First-principles data

With PBE, we obtain for tetragonal InSc₂YN₄ (I4̄m2, No. 119) (-1% equibiaxial strain in (001)) an energy relative to the unstrained cell of 2.848 meV/atom and a mean in-plane stress, positive in tension of -3.518 GPa.

With SevenNet-0 (machine-learned potential), we obtain for trigonal ordered Sn₀.₁₂₅Ge₀.₈₇₅ (P3m1, No. 156) (+3% equibiaxial strain in (0001)) an energy relative to the unstrained cell of 7.316 meV/atom and a mean in-plane stress, positive in tension of 1.585 GPa.

With PBEsol, we obtain for Sn8STe7 (Pmmm) (-3% biaxial strain in the (100) plane) an energy relative to the unstrained cell of 17.82 meV/atom and a mean in-plane stress, positive in tension of -3.181 GPa.

Calculations on orthorhombic ordered W₀.₆Mo₀.₄Si₂ (Fmmm, No. 69) (+4.5% uniaxial deformation along [100], cell otherwise fixed) with PET-MAD-S 1.6 (machine-learned potential) yield an energy relative to the unstrained cell of 34.03 meV/atom and a uniaxial stress, positive in tension of 17.11 GPa.